Computed values

We ran r2SCAN-D4//ωB97X-D3(BJ) on the gas-phase dissociative electron attachment e⁻ + Ti(NH2)(NMe2)2 → Ti(NMe2)2⁻ + NH2 (remark: not checked against measurements) and found that its thermodynamic threshold (T = 0 K) is 3.78 eV.
When the gas-phase dissociative electron attachment e⁻ + RuF(OH) → RuF⁻ + OH is calculated with PBE0-D3(BJ)//ωB97X-D3(BJ) (remark: not checked against measurements), the thermodynamic threshold (T = 0 K) is 2.82 eV.
We ran B2GP-PLYP-D3(BJ)//ωB97X-D3(BJ) on the gas-phase dissociative ionization e⁻ + SiH2(thf) → SiH(thf)⁺ + H + 2 e⁻ (thf: tetrahydrofuran) (remark: not checked against measurements) and found that its thermodynamic threshold (T = 0 K) is 8.79 eV.
We ran ωB97M-V//ωB97X-D3(BJ) on the gas-phase dissociative electron attachment e⁻ + FeO(OH)2 → Fe(OH)2 + O⁻ (remark: not checked against measurements; unsure, as CCSD(T) disagrees; the double hybrid and the other functionals disagree) and found that its thermodynamic threshold (T = 0 K) is 1.01 eV.
We ran CCSD(T)//ωB97X-D3(BJ) on the electron-attachment-induced cleavage of vapor-phase RhOI into neutral RhO and the atomic iodine anion (remark: not checked against measurements; some of this molecule's thresholds have a large triples correction) and found that its thermodynamic threshold (T = 0 K) is -0.62 eV.
When the fragmentation of an isolated RhCl(PF3)2 molecule into RhCl(PF3)⁻ and PF3 upon electron attachment is calculated with B2GP-PLYP-D3(BJ)//ωB97X-D3(BJ) (remark: not checked against measurements), the thermodynamic threshold (T = 0 K) is -0.99 eV.
We ran B2GP-PLYP-D3(BJ)//ωB97X-D3(BJ) on the gas-phase ion-pair formation e⁻ + W(CO)4(NCMe) → W(CO)3(NCMe)⁻ + CO⁺ + e⁻ (NCMe: acetonitrile) (remark: not checked against measurements) and found that its thermodynamic threshold (T = 0 K) is 14.37 eV.
When the electron-attachment-induced cleavage of vapor-phase VO2Cl into neutral VO2 and the atomic chlorine anion is calculated with ωB97M-V//ωB97X-D3(BJ) (remark: not checked against measurements; unsure, as CCSD(T) disagrees), the thermodynamic threshold (T = 0 K) is 0.53 eV.